DFT results

When the etch step (*N)Si(OH)3 + H2O(g) → *NH + Si(OH)4(g) (H2O breaking the last Si-N back bond, with a neighbouring group of the surface as the proton's relay; once the site has reacted with 2 H2O) on a-Si3N4 with 4.3 NH2/nm² and 4.3 NH/nm² (at the Si that starts bonded to O at 1.62, O at 1.64, O at 1.64 and N at 1.75 Å, whose 1.75 Å bond breaks, 1.16 nm² cell) is calculated with r²SCAN+rVV10 (remark: its edge-sharing tetrahedra may be unusually reactive; one patch of a glass that a learned potential made; one site of one small amorphous model; the surface is metastable, as it has a lower form), the zero-point vibrational energy (ZPVE) correction to the reaction energy, with reactants and products at infinite separation is 0.01 eV. We ran r²SCAN+rVV10 on the reaction Br* + H* → HBr(g) (recombinative desorption) at the two atoms of the upper terrace's last dimer (Si-Br and Ge-H) on (001)-oriented silicon with an otherwise bare 2×1 surface and rebonded SB step edges (4.73 nm² cell) (remark: a structure isn't fully relaxed; other bonds change too; the steps were kept buckled, though a level form with spins is lower in some methods) and found that its zero-point vibrational contribution to the energy of reaction to the separated products is -0.08 eV.